Computed values

When K2LiScI2Br4 [I4/m] (+1.5% biaxial strain in the (110) plane, other dimensions held) is calculated with r2SCAN+rVV10, the energy relative to the unstrained cell is 2.148 meV/atom and the mean in-plane stress, positive in tension is 0.699 GPa.
When β-cristobalite silica [I4̄2d] (biaxially strained by +1.5% in the (110) plane) is calculated with r2SCAN+D3(BJ), the energy relative to the unstrained cell is 1.856 meV/atom and the mean in-plane stress, positive in tension is 1.362 GPa.